Calculated properties

At the DFT (PBEsol) level, the (001) facet of Rh₂Ga₅ (C2/c, no. 15) (7.1 Å film) shows a surface energy of 1.07 J/m2.
At the DFT (PBEsol) level, Zr3Ti4As4 (Immm) shows a density of states within about 0.4 eV of the Fermi level of 0.661 states/eV per atom, a shear modulus (Hill average) of 77.33 GPa, a Young's modulus (Hill average) of 196.8 GPa and a Poisson's ratio (Hill average) of 0.273.
According to r2SCAN meta-GGA, Ti6FeCo (C2/m) has a density of states within about 0.4 eV of the Fermi level of 1.046 states/eV per atom and an energy of mixing from Ti3Fe and Ti3Co in the Immm structure of 3.315 meV/atom.
At the r2SCAN meta-GGA level, Co₄InSn₄Pb₃ (Amm2, no. 38) shows a mean distance from Pb to its 4 nearest neighbours of 2.803 Å.
According to r2SCAN meta-GGA, the (001) facet of SC16 GaAs (Pa3̄, no. 205) (10.4 Å film) has a mean distance to the nearest neighbour of 2.398 Å, a distance between the film's outermost nuclei of 8.961 Å and a shortest distance between two atoms of 2.371 Å.
At the HSE06 hybrid DFT level, a (112̄0) thin film of Y₄PdCu₂Zn (about 7 Å thick ({110} on the underlying cubic axes), with Ag for the outermost Cu) shows a calculated band gap of 0.00 eV.
At the r2SCAN meta-GGA level, Mn₂HfZr₂S₈ (C2/m, no. 12) shows a largest spin moment on one atom of 4.379 μB and an energy of mixing from Mn2Zr3S8 and Mn2Hf3S8 in the C2/m structure of -2.194 meV/atom.
According to DFT-LDA, a neutral vacancy on the Al sublattice (V_Al) (next to 6 Al, 1 Pt and 7 Rh) in Rh₅PtAl₆ (Cmmm, no. 65) (36-atom cell, from the pure elements) (remark: doubtful: it includes the strain energy of another functional's geometry) has a formation energy of 2.63 eV.